Q: What does DFT-r2SCAN give for tetragonal MoN4Na2Si in I-4, #82 (+4.5% (001) biaxial strain, out-of-plane dimension fixed)?
A: The elastic strain energy is 28.39 meV atom⁻¹ and the mean biaxial stress (tension positive) is 6.659 GPa.

Task: estimate the SevenNet-l3i5 (machine-learned potential) result for L12 Pd3Ti in Pm-3m, #221 (biaxially strained by -1.2% in the (111) plane).
Answer: elastic strain energy 3.895 meV atom⁻¹ and mean biaxial stress (tension positive) -3.540 GPa

Q: What does SevenNet-0 (machine-learned potential) give for rhombohedral Mn3Se6V in R-3, #148 (+1.6% (0001) biaxial strain, out-of-plane dimension fixed)?
A: The elastic strain energy is 3.657 meV atom⁻¹ and the mean biaxial stress (tension positive) is 1.740 GPa.

Q: What does OFR2 give for tetragonal CaCuRuSi2 in I-4m2, #119 (biaxially strained by -1.5% in the (001) plane) (remark: doubtful)?
A: The elastic strain energy is 3.948 meV atom⁻¹.

Q: What does SevenNet-l3i5 (machine-learned potential) give for ScPd6Sb in P4/mmm (+2.4% biaxial strain in the (100) plane)?
A: The elastic strain energy is 13.69 meV atom⁻¹ and the mean biaxial stress (tension positive) is 5.424 GPa.

Task: estimate the DFT-PBEsol result for orthorhombic Sc6SeTe in Amm2, #38 (biaxially strained by +2% in the (001) plane).
Answer: elastic strain energy 8.268 meV atom⁻¹ and mean biaxial stress (tension positive) 2.865 GPa

Task: estimate the r2SCAN+rVV10 result for monoclinic AgNi4PdSn8 in C2/m, #12 (biaxially strained by -3% in the (001) plane) (remark: doubtful).
Answer: elastic strain energy 20.25 meV atom⁻¹

Q: What does WC give for ZnSnP14 in Pnma (-3% uniaxial strain along [010]) (remark: doubtful)?
A: The elastic strain energy is 9.001 meV atom⁻¹.